[PBEsol ΔSCF on r2SCAN+rVV10 geometries] CH3-terminated amorphous SiO2 (4.1 Si-CH3 nm⁻²), C atom (in C4H8O; bonded to 2 H and 2 C; one of 2 alike) of reacted butanal (turned into C5H11O (with CH3 from the slab, on Si)), surface coverage 0.69 nm⁻² (remark: not checked against measurements; one small patch, and a learned potential made the glass; other products may be lower): core-level C 1s binding-energy shift (relative to C bonded to 2 H and 2 C in gaseous butanal, 1.50 and 1.52 Å from its heavy neighbours) = -1.77 eV